Simulation summary

Task: estimate the HSE06 hybrid DFT result for ordered KTe$_{0.5}$Se$_{1.5}$ [No. 198].
Answer: calculated direct gap E$_{g}$^dir 2.21 eV